LAK on r2SCAN geometries run on a-In-Zn-O (cation ratio In:Zn = 1:1), O atom (bonded to 2 In and 2 Zn; 3.64 Å from the defect) at interstitial H (charge -1; as a hydroxyl; nearest metals Zn at 2.3 Å, In at 2.5 Å, Zn at 2.5 Å, Zn at 2.7 Å and In at 3.0 Å) (remark: such values missed their lab check; a learned potential made the glass; it may ionize in a larger cell; metals trap two of the electrons, and in HSE06 such forms are almost never as stable as charge +1; includes a lasting rearrangement of the glass) finished: NQCC C_Q for ¹⁷O = -1.02 MHz
HSE06 run on alpha-gallium nitride, palladium incorporated on the gallium sublattice, charge +1, spin 1, about C3v symmetry, nucleus: Ga with 4 N at 1.93 to 2.00 Å, 3.23 Å from the atom with the most spin, mean of 3 alike finished: ⁶⁹Ga quadrupole coupling constant = 17.5 MHz, quadrupolar asymmetry parameter ηQ = 0.38, local spin population from Voronoi analysis = 0.004 electrons, integrated s spin density inside the atomic PAW sphere = 0.001 electrons, local p-channel spin population (PAW-sphere projection) = 0.004 electrons
harmonic transition-state theory on rev-vdW-DF2 run on splitting of H₂* into 2 H* on CoAl(110) terminated by both Al and Co, with CH₃ precoverage of 7.7 per nm², 0.91 nm² cell (remark: this method missed its lab check on clean surfaces' barriers; it may split as it lands) finished: log₁₀ of the forward rate constant kf (s⁻¹) at 200 °C = -1.9, log₁₀ of the forward rate constant kf (s⁻¹) at 300 °C = 0.2, log₁₀ of the forward rate constant kf (s⁻¹) at 400 °C = 1.6
ωB97X-D3(BJ) run on gaseous MnCp(CO)2(NH3), name: amminedicarbonyl(cyclopentadienyl)manganese finished: ZPE = 3.878 eV
r2SCAN+rVV10 run on HBr-covered Cu₂O(111) (9.7 HBr/nm², initially bare), 1.24 nm² cell (remark: a rebuilt layer, which a real surface needn't reach; from a provisional projection) finished: average per-bond Br–Cu ICOHP of introduced bromine (coordinated by 2 Cu, at least one exceeding its height by more than 0.6 Å) = -1.75 eV, average ICOBI(Br–Cu) (added Br bound to 2 Cu, one or more of which sit over 0.6 Å above it) = 0.28
B3LYP-D4/C-PCM run on Si–O bond cleavage in Si(OH)F₂-OSi(OH)₃ (SiO₂ cluster model) by HO₂⁻ in aqueous solution with the anion's O–O bond left intact, 3 further explicit waters, etchant at 1 mol/L, associative path (remark: this method missed its lab check) finished: Gibbs energy change at 25 °C on going from the structure at the foot of the ωB97M-V barrier to the one at its top = 80.4 kJ/mol
HSE06 run on monoclinic hafnium oxide, phosphorus incorporated on the oxygen sublattice, on the 4e site with 3 Hf + 1 O neighbours at a mean 2.19 Å (remark: an unsure finite-size correction; the host's gap may be too narrow; not checked against measurements) finished: ε(+7/+5) − Ev = 1.95 eV, Ec − ε(+7/+5) = 3.78 eV
optB86b-vdW run on a bilayer of GaSe-type GaInS2 (S-In-Ga-S from the bottom) on PtSe2 in AbC BaaB stacking, sites lettered from the bottom, anions in capitals, strained to a common lattice (remark: not checked against measurements; sensitive to the choice of valence shells) finished: energy relative to AbC AccA stacking = 1.21 meV per unit cell, interlayer distance between facing atomic planes = 2.972 angstrom
ωB97M-V/SMD//B3LYP-D4 run on the aqueous cleavage of the Si-C bond of Si(OH)3-CH3 (a cluster model of a low-k organosilicate) by HF2⁻, 2 further explicit waters, etchant at 1 mol/L, associative path (remark: this method missed its lab check) finished: in vacuo electronic energy contribution to the free energy of activation at 25 °C = 51.8 kJ/mol, continuum solvation contribution to ΔG‡ at 25 °C = 42.5 kJ/mol, contribution of the zero-point energy change to the free energy of activation at 25 °C = 4.8 kJ/mol, thermal enthalpy component of the free energy barrier at 25 °C = -0.1 kJ/mol, -TΔS term in the Gibbs free energy barrier at 25 °C = 50.5 kJ/mol
r2SCAN+rVV10 run on shorted FeCAP made of (001)-oriented Pca21 Hf₀.₅Zr₀.₅O₂ and W(110) electrodes, 8 cation planes thick, ordered alloy, bcc W strained to fit the film, abrupt single-domain model, polarization counted from cubic fluorite, polarized from bottom to top, with one added H atom between cation planes 5 and 6 from the bottom, one per 79 Å², neutral cell (remark: not checked against measurements) finished: added-H to nearest-O distance (relaxed) = 0.97 angstrom, added-H to nearest-Hf distance (relaxed) = 2.42 angstrom
PBEsol run on one Ru atom adsorbed on the Pt(111) slab with an applied equibiaxial tensile strain of 3% finished: minimum adatom–Pt distance in the ground-state adsorption geometry = 2.38 angstrom, vertical adatom height in the most favourable adsorption site, referenced to the clean surface's outermost atom = 1.44 angstrom, Bader charge at the lowest-energy site = 0.40 e, adatom spin moment magnitude (Hirshfeld) at the preferred adsorption site = 1.58 Bohr magnetons, energy cost of moving from the fcc to the hcp hollow = 0.191 eV
LAK on r2SCAN geometries run on Mn-substituted SiGe (F-43m, Si-site dopant fraction 6.25%, dopant concentration 1.5×10²¹ cm⁻³), ordered alloy, periodic array of neutral dopants, at the undoped r2SCAN lattice, no spin-orbit coupling (remark: not checked against measurements; its carriers are neither clearly free nor bound; the valence band edge is ill-defined) finished: energy shift on doping of the lowest component of the split valence band maximum in the majority-spin channel = -0.567 eV, majority-spin spectral weight of the lowest VBM sublevel = 43 %, energy of the second-lowest majority-spin VBM-derived level relative to the undoped VBM = 0.886 eV, spectral weight of the second-lowest VBM-derived level (majority spin) = 52 %
ωB97X-D3(BJ) run on transition state of the gas-phase protolysis TaH2Cp2F + HF → TaHCp2F2 + H2, singlet path finished: H–H bond-forming distance = 0.91 angstrom, Mayer bond-order index for the developing H-H bond = 0.52
optB88-vdW//rev-vdW-DF2 run on surface reaction N₂O_ads → N₂_ads + O_ads on Ir(111) with 7.8 × 10¹⁴ cm⁻² of preadsorbed Cl, 1.03 nm² cell (remark: the same calculation in rev-vdW-DF2 missed its lab check on clean surfaces' barriers; the layer rearranges into a higher form than its reference, and a lower one may exist; the search may have missed a lower arrangement of the layer) finished: activation energy from the adsorbed reactant = 0.40 eV, Ea,rev (from separately adsorbed products) = 1.89 eV, ETS relative to the gas-phase reactant = 0.17 eV
r2SCAN+rVV10 run on Br/Pd(111) with 7.6 Br atoms nm⁻² adsorbed on the originally clean surface, 0.79 nm² cell (remark: a rebuilt layer, which a real surface needn't reach; its electronic state is in doubt; r2SCAN+rVV10's magnetism here may be an artefact) finished: mean net Bader charge before modification, lifted surface Pd atoms bonded to 4 added Br atoms = -0.04 e, post-modification mean Bader charge, lifted surface Pd bonded to 4 added Br = 0.43 e, pre-modification mean bond distance of intact back bonds to Pd for lifted surface Pd coordinated by 4 added Br = 2.751 angstrom, Pd–Pd distance following modification, averaged over the intact back bonds of a lifted surface Pd carrying 4 added Br = 3.262 angstrom
r2SCAN run on unsaturated bond on a Si atom bonded to three C atoms, close to the interface of Al₂O₃ on 4H-SiC(0001), 0.8 Å into the 4H-SiC from interface 1, the Si face, (0001), of 4H-SiC against Al2O3, total charge 0, reaction: Si• + HCl → Si-Cl + H (remark: one path at one site in one model; the path dips below its end; not checked against measurements) finished: final-state energy, EFS, with the bare neutral dangling bond and HCl in the gas phase as the energy zero = 0.20 eV
r2SCAN run on Nb-doped α-Ga₂O₃ (R-3c) with 6.25% of the Ga sites substituted (2.6×10²¹ cm⁻³), periodic array of neutral dopants, at the undoped r2SCAN lattice, no spin-orbit coupling (remark: not checked against measurements; dopant states pin the Fermi level, so the carrier count is an estimate) finished: shift of the valence band maximum on doping, referenced to the host atomic cores = -0.086 eV, fraction of spectral weight preserved at the valence band edge = 94 %, Nb contribution to the valence band maximum = 0.2 %, exchange splitting of the valence band maximum (minority minus majority spin) = 0.014 eV, CBM energy of the doped crystal relative to the pristine CBM, after alignment at the host cores = 0.211 eV, unfolded weight at the conduction band edge Ec = 93 %
rev-vdW-DF2 run on Q³ α-cristobalite SiO₂(101) surface (4.9 SiOH nm⁻²), band of the umbrella of CH3 bonded to N (one mode per cell) at the reacting site before the step O-Hf(NEtMe)(OH)2* + H2O → O-Hf(OH)3* + HNEtMe (earlier: Hf(NEtMe)4 binds at O-H and loses NEtMe as HNEtMe, then H2O replaces the grafted group's NEtMe with OH, releasing HNEtMe (twice)), 1.6 nm² cell (remark: not checked against measurements) finished: infrared band strength per cell for out-of-plane polarisation = 2.9 km/mol
r2SCAN run on a-Ga-Zn-O (cation ratio Ga:Zn = 1:5), O atom (bonded to 1 Ga and 3 Zn; 3.53 Å from the defect) at an O vacancy (charge +2; the missing O was bonded to 1 Ga and 2 Zn; nearest metals Ga at 2.4 Å, Zn at 2.7 Å, Zn at 2.7 Å, Zn at 2.7 Å and Zn at 2.8 Å) (remark: not checked against measurements; a learned potential made the glass; without the cell's charged background, about 0.2 eV higher per unit of positive charge; with the core hole its sign may differ) finished: initial-state O 1s core-level shift (CLS) from the mean O binding energy in the defect-free film = 0.45 eV, initial-state O 1s core-level binding energy shift relative to the same atom in the defect-free structure = -0.12 eV
HSE06 run on Si vacancy containing 3 H atoms close to the interface between Si₄O₅N₂ and the underlying Si(001), 3.4 Å into the Si from interface 1 (remark: one site in one model) finished: M_tot (spin) for charge state -1 = 0.00 Bohr magnetons
HSE06 on r2SCAN+rVV10 geometries run on polar orthorhombic (Pca21) Hf0.5Zr0.5O2 with Ba on 3.12% of the cation sites and compensating vacancies on 1.56% of the O sites, (001) film at -3% biaxial strain, one quasi-random Zr16Hf15BaO63 cell, uniform polarization reversal with oxygen crossing the cation planes, through Pbcm finished: computed energy gap (at the transition state) = 5.23 eV
HSE06 on r2SCAN geometries run on amorphous In-Ga-Zn oxide (In:Ga:Zn = 10:1:1), In atom (bonded to 6 O at 2.09 to 2.49 Å), defect-free, quenched sample 6 (remark: such values missed their lab check, which had only other elements; a learned potential made the glass) finished: ¹¹⁵In nuclear quadrupole coupling constant (C_Q) = 270 MHz
r2SCAN on r2SCAN+rVV10 geometries run on Mo(110), with half a layer of O in threefold hollows (2×1), N atom (in C3H8N; bonded to 2 C, and to 2 Mo of the surface) of reacted Zr(NEtMe)4 (split into C9H24N3Zr (on Mo and O) and C3H8N (on Mo)), coverage 0.55 per nm² (remark: other products may be lower) finished: Bader atomic charge q(N) in the electronic ground state = -1.19 e, atoms-in-molecules (AIM) charge on N with the core vacancy present and its charge counted = -1.18 e, Bader electron gain ΔN of the adsorbate in response to core ionization (overestimates the transferred charge) = 0.62
BEEF-vdW on rev-vdW-DF2 geometries run on clean copper (110) surface, ordered monolayer of the thiol C6H6S (R-SH → RS* + ½ H2, R = phenyl), 3.19 molecules per nm², 2 per cell (remark: not checked against measurements) finished: Φ_bare = 4.65 eV
ωB97M-V/SMD//B3LYP-D4 with 12 explicit outer waters plus a DLPNO-CCSD(T) correction found without them run on the aqueous equilibrium [Co(H2O)6]³⁺ + C5H7O2⁻ ⇌ [Co(C5H7O2)(H2O)4]²⁺ + 2 H2O, ligand, in any protonation state: acetylacetonate (remark: the same calculation in ωB97M-V/SMD missed its lab check; the method's mean absolute error on like measurements is 2.3 log units) finished: binding constant expressed as log10 K at 25 °C = 20.8
r2SCAN ΔSCF on r2SCAN+rVV10 geometries run on hydroxylated α-Al₂O₃(0001) surface with 15.3 bridging OH groups per nm², C atom (in a molecule with no bond to the surface; bonded to 3 H and C; one of 6 alike) of intact adsorbed SiH2(NHtBu)2, coverage 0.73 per nm² (remark: not checked against measurements) finished: core-level C 1s binding-energy shift (relative to C bonded to 3 H and C in gaseous SiH2(NHtBu)2) = -0.74 eV, initial-state part of the C 1s shift (relative to C bonded to 3 H and C in gaseous SiH2(NHtBu)2) = -0.08 eV, final-state (screening) part of the C 1s shift (relative to C bonded to 3 H and C in gaseous SiH2(NHtBu)2) = -0.66 eV
r2SCAN run on B on Ta's site in amorphous Cu50Ta50, mean over sites (remark: not checked against measurements; a learned potential made the glass; some hops don't start from their lowest state; some hops differ from the host atom's; only 1 site gave a value; sites were chosen for an easy hop of the host's atom) finished: binding energy to a neighboring Ta vacancy (positive = attractive) = -0.65 eV
r2SCAN ΔSCF on r2SCAN+rVV10 geometries run on bare Ta(110) surface, surface Ta atom (bonded to 10 Ta, and to B of the adsorbate; level with the adsorbate-free surface's top heavy atom) beside the adsorbed product of the step BH3 → BH2* + H*, coverage 0.81 per nm² (remark: its lab check passed, but had no case like this; the product may have lower forms) finished: Ta 4f7/2 core-level binding energy (CLBE, Fermi-level reference, aligned to one measured peak) = 22.04 eV, Ta 4f7/2 core-level shift with respect to the substrate line = 0.47 eV, initial-state contribution to the substrate-referenced tantalum 4f7/2 binding-energy shift = 0.61 eV, Ta 4f7/2 final-state shift vs. the substrate line = -0.14 eV
r2SCAN run on amorphous In-Zn oxide (In:Zn = 1:2), O atom (bonded to 1 In and 2 Zn at 1.92 to 2.05 Å), defect-free, quenched sample 4 (remark: such values missed their lab check; a learned potential made the glass) finished: NQCC C_Q for ¹⁷O = 5.24 MHz, ηQ = 0.36
r2SCAN+rVV10 run on amorphous InGaZnO4 with 6.9 OH per nm², surface Zn atom (bonded to 4 O; 2.5 Å below the adsorbate-free surface's top heavy atom) beside the adsorbed product of the step O-HfCl3* + H2O → O-HfCl2(OH)* + HCl (earlier: HfCl4 binds at O-H and loses Cl as HCl), coverage 0.86 per nm² (remark: one small patch, and a learned potential made the glass; the surface is metastable, as it has a lower form; the product may have lower forms) finished: shortest Zn–O bond = 1.89 angstrom, Zn-O bond length (max) = 2.03 angstrom
LC-ωPBE-D3(BJ)/SMD//B3LYP-D4 run on aqueous-phase HF₂⁻ attack cleaving the Ti–N linkage of the Ti(OH)₃-NHTi(OH)₃ cluster representing an oxidized titanium nitride surface, 3 further explicit waters, etchant at 1 mol/L, a path on which the metal first binds the new group (remark: this method missed its lab check; includes the metal's uptake of water; the metal may hold too few waters; forms with a further bridge, which can be much lower, were left out) finished: free energy of the pre-reaction complex with respect to the isolated reactants at 25 °C = -24.0 kJ/mol, Gibbs free energy of the first transition state (Ti-F bond formation) relative to the separated reactants at 25 °C = -11.1 kJ/mol, G_rel of the 1st intermediate (intact bond, new metal-bound group other than H2O, T = 25 °C, referenced to separated reactants) = -54.0 kJ/mol, ΔG(TS3, Ti–N cleavage) vs. separated reactants at 25 °C = -60.1 kJ/mol
optB88-vdW//rev-vdW-DF2 run on dissociation of adsorbed Al(N(CH₃)₂)3F into adsorbed Al(N(CH₃)₂)3 and adsorbed F on Al-terminated D0₂₃-ZrAl₃(110) (remark: this method puts whole depositions too far uphill) finished: ΔE of reaction with adsorbates at infinite separation = -0.13 eV